Calculated properties

wz-AlN:Sr,Hf with 25% Sr and 25% Hf as percentages of all cation sites, fully relaxed Al24Sr12Hf12N48 supercell, one special quasi-random structure by r²SCAN+rVV10 → mean bond length of hafnium atoms 2.059 Å